DFT results

With AMSET without the carriers' screening of phonons (r2SCAN's bands fitted to HSE06's, with spin-orbit coupling), we obtain for Sc2SeS2 (Immm) a share of polar phonons in the pure crystal's scattering of holes at 600 K of 98 %, a ratio of the best axis's peak power factor with holes at 600 K by AMSET to the worst axis's at that doping of 3.5, a peak power factor with holes at 600 K by AMSET along the best axis of 14.9 μW/(cm K²), a conductivity with 10¹⁹ holes per cm³ at 600 K by AMSET of 27 S/cm and a mobility with 10¹⁹ holes per cm³ at 600 K by AMSET of 17 cm²/(V s).